First-principles data

1. largely disordered Y3Tl on amorphous HfSiO4: r²SCAN with HSE06 band edges (remark: a learned potential made the glass; doubtful) hole barrier 5.119 eV
2. ZrO2–crystalline MoNi interface, interfacial oxygen 7 nm⁻²: DFT (r2SCAN) (remark: a learned potential made the glass; this method failed its lab check) effective work function 4.557 eV